First-principles data

Task: estimate the r2SCAN meta-GGA result for rhombohedral BiMg<sub>2</sub>GaO<sub>6</sub> [R3, rhombohedral].
Answer: heat of formation -2.03 eV per atom

Task: estimate the r2SCAN meta-GGA result for trigonal SrMgZnN<sub>2</sub> [P3, trigonal].
Answer: heat of formation -0.67 eV per atom